Computed values

[RPBE ΔSCF on r²SCAN+rVV10 geometries] clean NiAl(110) surface, surface Ni atom (bonded to 6 Al and 4 Ni, and to Sn of the adsorbate; 0.2 Å below the adsorbate-free surface's top heavy atom) beside reacted SnCl4 (split into Cl3Sn (on Al and Ni) and Cl (on Al and Ni)), coverage 1.08 per nm² (remark: its lab check passed, but had no case like this; other products may be lower): EB(Ni 2p3/2) (EF = 0, calibrated to one experimental line) = 853.04 eV, Ni 2p3/2 relative binding energy (substrate line set to zero) = 0.17 eV
[RPBE ΔSCF on r²SCAN+rVV10 geometries] bare NiSi (010) substrate (Pnma axes, b < a, c), surface Ni atom (bonded to 4 Si, and to Cl of the adsorbate; 0.2 Å above the adsorbate-free surface's top heavy atom) beside reacted SiH2Cl2 (split into ClH2Si (on Ni and Si) and Cl (on Si)), coverage 0.89 per nm² (remark: its lab check passed, but had no case like this; the thin slab distorts; the surface is metastable, as it has a lower form; its calibration, in a metal, may not carry over; other products may be lower): EB(Ni 2p3/2) (EF = 0, calibrated to one experimental line) = 852.77 eV